Computed values

crystal & case & functional & remark & NQCC C_Q for ¹⁷O [MHz] \\
\hline
non-crystalline InGaZnO$_4$ & O atom (bonded to 2 In and 1 Zn; 3.60 Å from the defect) at an O vacancy holding one H (charge +1; as H on metal; the missing O was bonded to 3 In and 1 Ga; nearest metals Ga at 1.9 Å, In at 2.2 Å, In at 2.4 Å, In at 2.6 Å and Ga at 3.6 Å) & HSE06 on r2SCAN geometries & such values missed their lab check; a learned potential made the glass & 3.97 \\